Computed values

Crystal  Space group  Case  Method  Remark  Work function [eV]
monoclinic CrPtNi₃(010) surface  C2/m, no. 12  3.6 Å thick film  HSE  -  4.97
Ir4Co5  I4/mmm  (110) surface, 11.0 Å film  HSE  doubtful: the run may have ended in a false, metastable or unconverged electronic or spin state  4.42
rhombohedral MgAu₄Zn₂Al(101̄0) surface  R3̄m, no. 166  5.2 Å thick film  GGA-PBEsol  -  4.65
rhombohedral NbV₃Te₈  R3̄m, no. 166  2D sheet, thickness of 2 layers  r²SCAN+D3(BJ)  doubtful: the cells may differ in a second way, such as a distortion that only some of them made, so their differences needn't come from the stated change  5.01
tetragonal NbPd(110) surface  P4/mmm, no. 123  9.8 Å thick film  GGA-PBEsol  -  4.27
Mg2GaGe  P21/m  (010) surface, 7.9 Å film  r²SCAN  -  4.18
CuIn3  P21/m  (110) surface, 10.6 Å film  r²SCAN  -  4.01
L12 MgPt₃(111) surface  -  4.5 Å thick film  r²SCAN+SOC  -  4.85
Mn₂ZnC  -  (112̄0)-oriented slab, thickness ≈ 8 Å, indices referred to the ordered cell  HSE  doubtful  4.06
Ru4Ir4Ni  I4/mmm  (100) surface, 8.0 Å film  r²SCAN  -  4.59
tetragonal TiNbMoZn(110) surface  P4mm, no. 99  9.2 Å thick film  DFT-LDA  -  4.28
orthorhombic FeCo₆Ni₂(110) surface  Immm, no. 71  9.3 Å thick film  DFT-LDA  -  4.29
hexagonal CrGe(101̄0) surface  P6/mmm, no. 191  18.6 Å thick film  GGA-PBEsol  -  4.50
rhombohedral TaMoN(112̄0) surface  R3m, no. 160  7.4 Å thick film  GGA-PBEsol  -  4.01
tetragonal Sc₂HfCu(110) surface  P4/mmm, no. 123  4.4 Å thick film  r²SCAN  -  3.14
trigonal MgY₂Rh₃(101̄0) surface  P3̄m1, no. 164  12.1 Å thick film  r²SCAN  -  3.51
Ca4Sn2N  I41/amd  (001) surface, 7.2 Å film  HSEsol  -  3.39
tetragonal La₂BiTe(110) surface  I4₁/amd, no. 141  9.2 Å thick film  HISS  -  3.09
tetragonal GaO(001) surface  P4₁2₁2, no. 92  6.7 Å thick film  GGA-PBEsol  -  5.56
CoPd  R-3m  (10-11) surface, 9.1 Å film  GAM  -  4.61
rhombohedral SrCoGe₂(112̄0) surface  R3̄m, no. 166  4.0 Å thick film  r²SCAN  doubtful  3.52
ZrTa3Al2C2  P3m1  (11-20) surface, 4.7 Å film  r²SCAN  -  3.73
Sr₄Ca₃  -  (110)-oriented slab, thickness ≈ 10 Å, indexed as {110} in the underlying cubic cell  HSE  -  2.60
monoclinic TaWS₃Te  Cm, no. 8  2D sheet, 1L nanosheet  r²SCAN+D3(BJ)  doubtful  5.75